Crystal	Case	Theory	Closest N(ads)–Ir(surf) contact [angstrom]	r(N–N) within the adsorbate [angstrom]
N2 on PF3-precovered Ir(111) (2.9 PF3/nm²)	supercell area of 1.03 nm²	rev-vdW-DF2	1.93	1.12